DFT results

tetragonal V2Pt9Au (P4/mmm, #123), Ni_Pt (site 4 of 4), 1 of 18 replaced by r2SCAN (remark: doubtful) → substitution energy 0.2 eV
Cu3Sn (P63/mmc), Pt substituting for Sn, 1 in 6 by r2SCAN (remark: doubtful) → substitution energy -0.4 eV
LN-type zinc metatitanate, Mo_Zn, 1 of 8 replaced by PBEsol → substitution energy 1.1 eV
trigonal Sc3CoAl3Sn2 (P31m, #157), In_Al, 1 of 9 replaced by MS-PBEl (remark: doubtful: it includes the strain energy of another functional's geometry) → substitution energy 0.5 eV
orthorhombic ScCuHfS4 (Imma, #74), As_S (next to 1 Cu, 1 Hf and 2 Sc), 1 of 16 replaced by r2SCAN+D3(BJ) → substitution energy 2.9 eV
tetragonal ZrCuGeAs (P4/nmm, #129), Ni_Cu, 1 of 8 replaced by HSE06 → substitution energy -0.4 eV
monoclinic Cu3PSSe3 (Cm, #8), Cl_Se (site 1 of 2), 1 of 12 replaced by HSE06 (remark: doubtful: it includes the strain energy of another functional's geometry) → substitution energy 0.3 eV
Zr4NbC4 (I4/m), Hf substituting for Zr, 1 in 16 by PBEsol → substitution energy -0.1 eV